Computed values

[DFT-r2SCAN] LiAg3I4 in I-42m: lowest zone-center optical phonon frequency (negative if imaginary) = 24.51 cm-1, average high-frequency dielectric constant = 4.141, mean long-wavelength refractive index = 2.035, ne − no = -0.002
[DFT-PBEsol] 1T-nickel ditelluride: a-axis lattice constant = 3.835 Å, c = 5.127 Å, crystallographic density Dx = 7.981 g cm⁻³, average nearest-neighbor distance = 2.564 Å, average bond length from Ni to its 6 closest atoms = 2.564 Å; vs experiment: a = 3.869, c = 5.308 Å (melonite, cadmium iodide type), density 7.73 g/cm³ (melonite, calculated from X-ray cell)